First-principles data

Formula	Symmetry	System	Functional	Mean transverse strain [%]
klockmannite CuSe	P63/mmc, hexagonal	+2.4% uniaxial strain along [0001]	GGA-PBEsol	-0.306
Hf4 N7 Zr3	R-3m, rhombohedral	-1% uniaxial strain along [0001]	GGA-PBEsol	0.299
HfZrNi2Sn2	R3m	+2% uniaxial strain along [0001]	LDA	-0.530
Co1 Mn1 Nb2 Sb2	R3m, rhombohedral	+1.5% uniaxial strain along [11-20]	GGA-PBE	-0.439
Ni1 Si2 Ti1	P4/mmm, tetragonal	+1.6% uniaxial strain along [001]	GGA-PBEsol	-0.472
Mo1 S8 Ti1 W2	P3m1, trigonal	+1.5% uniaxial strain along [11-20]	PBE+D3(BJ)	-0.288
zircon-type ScPO4	I41/amd, tetragonal	+1.5% uniaxial strain along [110]	GGA-PBEsol	-0.514
HfZr2Ti2N5	R-3m	-2% uniaxial strain along [0001]	GGA-PBEsol	0.620
In1 O3 Sc1	R32, rhombohedral	+0.8% uniaxial strain along [11-20]	GGA-PBEsol	-0.281
YAlGa2N4	I-4	+1.6% uniaxial strain along [001]	r²SCAN	-0.623
Ba3MgNb2O9	P-3m1	-1.2% uniaxial strain along [0001]	r²SCAN	0.260
Al1 O3 Sc1	R3c, rhombohedral	+3.6% uniaxial strain along [11-20]	GGA-PBE	-1.020